Simulation summary

HfZr2Au2N2 (R-3m); r2SCAN meta-GGA; bulk modulus B: 173 GPa
Ge31As12 (R32); HSE06 hybrid DFT; computed minimum direct energy gap: 1.57 eV; computed band gap with SOC: 1.57 eV
Gd5Rh11(0001) (P3m1); r2SCAN meta-GGA; surface energy per unit area: 1.79 J/m2
Rb15LiAg8Tb8Cl48 (Fmm2); r2SCAN+rVV10 (remark: 4f levels left out); computed electronic band gap: 4.09 eV
RbY7Te20 (Cm); r2SCAN+rVV10; formation energy per atom: -1.15 eV/atom
NiAg4Sn4 (P-6m2); r2SCAN meta-GGA; bulk modulus B: 80 GPa
Cd2CoMnSi2O10 (P-1), element: O; r2SCAN meta-GGA; surface V_O formation energy: 0.43 eV
Nb2RuPt (P4/mmm); r2SCAN meta-GGA; formation energy per atom: -0.47 eV/atom
ThNTe (P4/nmm); r2SCAN meta-GGA; maximum magnetic moment on an individual atom: 0.32 μB; μ0M: 0.09 T; magnitude of the spin polarization at the Fermi level: 16 %; FM stabilisation energy against the most favourable competing order: 4 meV per magnetic atom
Tm8Ru3Pt21 (Fm-3m); r2SCAN meta-GGA; bulk modulus B: 195 GPa
In2IBr (Amm2); HSE06 with spin-orbit coupling; computed electronic band gap: 1.18 eV
HfGeSi(0 4 1) (Cmcm); r2SCAN meta-GGA; workfunction: 4.62 eV